According to GGA-PBEsol, Bi6 cluster on Al(111) (unreacted on the surface) (remark: the same calculation in r2SCAN+rVV10 missed its lab check) has a relative energy of the upright or heaped isomer with respect to the flat-lying isomer of 0.65 eV. According to rev-vdW-DF2, CCOH adsorbed on Al/Ru-terminated RuAl(110) has a d(C_ads–Ru_surf), shortest of 1.91 angstrom, a d(C_ads–Al_surf), shortest of 2.54 angstrom, a C-C bond length of the adsorbed species of 1.37 angstrom, a carbon–oxygen bond length in the adsorbate of 1.32 angstrom and an oxygen–hydrogen bond length in the adsorbate of 0.98 angstrom. According to r2SCAN+rVV10, a free-standing (111) film of 6 cation layers cut from polar orthorhombic (Pca21) HfO2 (polar axis c, 1×2 cell, with 2 × (OH⁻ added on the positive face and H⁺ added on the negative face), doped with 2 Al for Hf and 1 O vacancy per 90 Å² cell, dopants in the outermost cation layer at the polarization's positive face) (remark: not checked against measurements; includes a lasting rearrangement of the host; sensitive to the arrangement of H) has an E_vac offset change vs. undoped film (P+ face minus P− face) of 0.20 eV. At the r2SCAN+rVV10 level, the •Ga≡N3 defect near the interface of SiO2 on polar-face GaN (0.7 Å into the GaN from interface 1, the Ga face, (0001), of GaN against SiO2, total charge 0, reaction: among the atoms of Ga-F + H2O, a step that breaks Ga-O, Ga-F and O-H and forms Ga-O, Ga-O and F-H) (remark: one path at one site in one model; a more direct path may be much lower; an end point may not be fully relaxed; may include a change elsewhere in the stack; the path dips below its end; not checked against measurements) shows an activation energy of the reverse reaction of 0.07 eV. According to transition-state theory on RPBE with PBEsol's prefactor, one adsorbed Al atom on a (111)-oriented Rh substrate compressed by 1.5% along both in-plane directions (remark: not checked against measurements; only a scale, as the barrier is under 3 kT) has a rate constant k_hop(400 °C) per path, easiest direction of 2.1e+11 s⁻¹. At the r²SCAN level, the Al(Ga)-V(Ga) associate in ZnGaInO4 (No. 10) (cation-ordered structure, total magnetic moment 1 μB for q = 0 and 0 μB for q = -1) (remark: the spin is unsure; one charge is never the lowest (negative U); the carrier changes its orbital on the way; such barriers missed their lab check, and real ones can be far lower) shows a classical electron trapping barrier from configuration-coordinate potential energy curves, defect charge 0 before capture of 0.02 eV, a nonradiative electron capture barrier in the Marcus approximation, charge state 0 before capture of 0.00 eV and a Marcus barrier for valence-band hole capture by the -1 charge state of 0.01 eV. According to B2GP-PLYP-D3(BJ)//ωB97X-D3(BJ), gaseous MnCp(CO)2(OH2) (name: aquadicarbonyl(cyclopentadienyl)manganese) (remark: not checked against measurements; the double hybrid and the other functionals disagree; spin-contaminated) has an adiabatic electron affinity (AEA) with the anion as a loose complex of fragments of 0.14 eV. According to r²SCAN, a Ga atom (bonded to 4 O; 3.73 Å from the defect) at interstitial H (charge -1; as H on metal; nearest metals In at 1.8 Å, In at 2.1 Å, Zn at 3.0 Å, In at 3.1 Å and In at 3.4 Å) in amorphous In-Ga-Zn-O (In:Ga:Zn = 4:1:1) (remark: not checked against measurements; a learned potential made the glass; usually not the lowest form at this charge; without the cell's charged background, about 0.2 eV higher per unit of positive charge; with the core hole its sign may differ) has a Ga 1s BE shift (initial state only) vs. mean Ga BE of the defect-free film of -0.43 eV and a Ga 1s BE shift (initial state only, same atom, defective minus pristine) of -0.37 eV. At the rev-vdW-DF2//r2SCAN+rVV10 level, the reaction N(surface) + 3 HCl(g) → 3 Cl(surface) + NH3(g) on initially bare ZrN(100), after replacing 1.2 N per nm² by 3 Cl each (0.84 nm² cell) (remark: not checked against measurements) shows a coverage-averaged reaction energy, 0 → this coverage of -4.27 eV. At the r2SCAN on HSE06 geometries level, the Ge(Al)-Ti(Al) associate in AlN (charge +1, spin 1/2, about Cs symmetry, nucleus: N with 3 Al at 1.87 to 1.90 Å and 1 Ti at 1.95 Å, 1.95 Å from the atom with the most spin, mean of 2 alike) (remark: in a test radical the isotropic part was over 25% off the all-electron value) shows an isotropic hyperfine parameter A_iso of ¹⁴N of -2.67 MHz and a dipolar hyperfine coupling T of ¹⁴N (A∥ = A_iso + 2T) of 0.48 MHz. At the harmonic transition-state theory on rev-vdW-DF2 level, the reaction Al(CH3CH(CH2)CH3)I* → AlI* + CH3CH(CH2)CH3* on Al/Cu-terminated θ-CuAl2(101) (remark: this method missed its lab check on barriers) shows a 200 °C forward rate constant, log10(k/s⁻¹) of 3.5, a 300 °C forward rate constant, log10(k/s⁻¹) of 5.1, a 400 °C forward rate constant, log10(k/s⁻¹) of 6.2 and a base-10 logarithm of the per-site reverse rate constant in s⁻¹ at 300 °C and unit coverages of 6.4. At the ωB97M-V/SMD//B3LYP-D4 level, hydrolysis of the Si–Si bond in the SiGe cluster model Si(OH)3-Si(GeH3)3 in aqueous solution (neat H₂O, direct path not via an adduct, 3 added explicit H₂O) (remark: this method missed its lab check) shows a ΔE_elec of the reactant complex vs. separated reactants of -53.5 kJ mol⁻¹, an electronic energy of the first transition state relative to the separated reactants (Si-O forms, Si-Si breaks and H transfer) of 35.0 kJ/mol, an electronic energy of intermediate IM (target bond cleaved, entering group bonded to the central atom) measured from the separated-reactant limit of -7.0 kJ mol⁻¹, a ΔE_elec of the H-transfer transition state TS2 vs. separated reactants of 3.9 kJ mol⁻¹ and an electronic energy of the post-reaction complex with respect to the separated reactants of -135.9 kJ mol⁻¹.